{"formula": "Ti4RuGe", "sg": "F-43m", "xc": "DFT-r2SCAN", "net moment [μB per atom]": 0.00}
{"formula": "zinc tin nitride ZnSnN2", "sg": "Pmc2_1, No. 26", "xc": "r2SCAN+rVV10", "net moment [μB per atom]": 0.00}
{"formula": "MnSb2Se4", "sg": "R-3m, No. 166", "xc": "r2SCAN+rVV10", "net moment [μB per atom]": 0.00}
{"formula": "Be2GeO4", "sg": "I-42d, No. 122", "xc": "DFT-r2SCAN", "net moment [μB per atom]": 0.00}
{"formula": "Na3BiO4", "sg": "P2/c", "xc": "DFT-r2SCAN", "net moment [μB per atom]": 0.00}
{"formula": "Co2Pd3Be4 intermetallic", "sg": "I4/mmm, No. 139", "xc": "DFT-r2SCAN", "remark": "the magnetic order is undecided", "net moment [μB per atom]": 0.37}
{"formula": "Ru3S5F2", "sg": "P2_1/c, No. 14", "xc": "r2SCAN+rVV10", "remark": "the magnetic order is undecided", "net moment [μB per atom]": 0.10}
{"formula": "copper chromium vanadium oxide Cu2CrVO4", "sg": "P2/m, No. 10", "xc": "DFT-r2SCAN", "net moment [μB per atom]": 0.00}
{"formula": "nickel palladium oxide NiPd2O3", "sg": "P4_2/mmc, No. 131", "xc": "r2SCAN+U", "net moment [μB per atom]": 0.00}
{"formula": "LiB3C3N2", "sg": "Pnma, No. 62", "xc": "SCAN", "net moment [μB per atom]": 0.00}
{"formula": "chromium telluride CrTe", "sg": "Fm-3m, No. 225", "xc": "DFT-r2SCAN", "net moment [μB per atom]": 2.00, "lab value": "CrTe (P63/mmc): saturation moment per atom 1.25 μB (0 K)"}
{"formula": "Cd2Cr4TeS7", "sg": "R3m, No. 160", "xc": "DFT-r2SCAN", "net moment [μB per atom]": 0.86}
{"formula": "vanadium chromium germanide VCrGe2", "sg": "Amm2, No. 38", "xc": "DFT-r2SCAN", "net moment [μB per atom]": 0.00}
{"formula": "Ta6Re4Au intermetallic", "sg": "I4/mmm, No. 139", "xc": "DFT-r2SCAN", "net moment [μB per atom]": 0.00}
{"formula": "yttrium silicide Y3Si", "sg": "Pnma, No. 62", "xc": "DFT-r2SCAN", "remark": "the magnetic order is undecided", "net moment [μB per atom]": 0.28}
{"formula": "Y3MgSn2", "sg": "P-31m", "xc": "DFT-r2SCAN", "net moment [μB per atom]": 0.22}
{"formula": "Mn3CoPd2 intermetallic", "sg": "P4/mmm, No. 123", "xc": "DFT-r2SCAN", "net moment [μB per atom]": 2.34}
{"formula": "MgSiO2(TeO3)", "sg": "P-1, No. 2", "xc": "r2SCAN+rVV10", "net moment [μB per atom]": 0.00}
{"formula": "GeSeS2", "sg": "P212121", "xc": "DFT-r2SCAN", "net moment [μB per atom]": 0.00}
{"formula": "BaHfAl intermetallic", "sg": "Pnma, No. 62", "xc": "DFT-r2SCAN", "net moment [μB per atom]": 0.31}
{"formula": "LaNbO3", "sg": "Pca21", "xc": "DFT-r2SCAN", "net moment [μB per atom]": 0.00}
{"formula": "potassium iron selenide KFeSe2", "sg": "Cmc2_1, No. 36", "xc": "DFT-r2SCAN", "net moment [μB per atom]": 0.00}
{"formula": "GaNbSbO5", "sg": "P-1, No. 2", "xc": "r2SCAN+rVV10", "net moment [μB per atom]": 0.00}
{"formula": "V4MnNiIrSn", "sg": "Pmmm", "xc": "DFT-r2SCAN", "net moment [μB per atom]": 0.25}
{"formula": "technetium nickel silicide TcNiSi2", "sg": "P4/nmm, No. 129", "xc": "DFT-r2SCAN", "net moment [μB per atom]": 0.00}
{"formula": "hafnium silicide Hf3Si5", "sg": "I4_1/amd, No. 141", "xc": "DFT-r2SCAN", "net moment [μB per atom]": 0.00}
{"formula": "cobalt manganese selenide Co3MnSe4", "sg": "Cm, No. 8", "xc": "r2SCAN+rVV10", "net moment [μB per atom]": 0.00}
{"formula": "NbSiO4", "sg": "I4_1/amd, No. 141", "xc": "DFT-r2SCAN", "net moment [μB per atom]": 0.00}
{"formula": "zinc sulfide Zn2S3", "sg": "I4_1/amd, No. 141", "xc": "r2SCAN+rVV10", "net moment [μB per atom]": 0.00}
{"formula": "TiSbTe4", "sg": "P1, No. 1", "xc": "r2SCAN+rVV10", "net moment [μB per atom]": 0.00}
{"formula": "LaCr3", "sg": "P21/m", "xc": "DFT-r2SCAN", "net moment [μB per atom]": 0.00}
{"formula": "Bi2SbTe5", "sg": "R-3m", "xc": "r2SCAN+rVV10", "remark": "the magnetic order is undecided", "net moment [μB per atom]": 0.11}